formula	symmetry	method	remark	highest-frequency Γ mode without LO–TO splitting [cm^-1]
Mg2Si3O8	C2/m	DFT (PBEsol)	without LO-TO splitting	814
AuCuSn2	P-3m1	PET-OMAD-S (machine-learned potential)	without LO-TO splitting	235
Sc2HfIr3	P4/mmm	DFT (PBEsol)	without LO-TO splitting	314
CuNi3Sn2Sb	Cm	SevenNet-l3i5 (machine-learned potential)	without LO-TO splitting	245
SrZn2In	R3m	DFT (PBEsol)	without LO-TO splitting	190
Zr2RhNi6	C2/m	SevenNet-l3i5 (machine-learned potential)	without LO-TO splitting	351
Cs2MnF2Cl4	I4/mmm	DFT (PBEsol)	without LO-TO splitting	614
Sr3Au2Al7	R-3m	DFT (PBEsol)	without LO-TO splitting	324
TiMo2NbC4	C2/m	PET-OMAD-S (machine-learned potential)	without LO-TO splitting	722
Y2ScZn	P4mm	PET-OMAD-S (machine-learned potential)	without LO-TO splitting	177
Zr2TiAu	P4/mmm	EAM (force field)	without LO-TO splitting	231
SrBe2P2	I4/mmm	PET-MAD-S 1.6+D3(BJ) (machine-learned potential)	without LO-TO splitting	590
Pt5Ge2	C2/c	PET-MAD-S 1.6 (machine-learned potential)	doubtful; without LO-TO splitting	242
WPd4	I4/m	DFT (PBEsol)	without LO-TO splitting	226
CdZn2STe2	I-4m2	PET-OMAD-S (machine-learned potential)	without LO-TO splitting	256
ZrCuAl	P-62m	EAM (force field)	doubtful: it relaxed to a cell whose proportions differ from the given one's by over 8%; without LO-TO splitting	356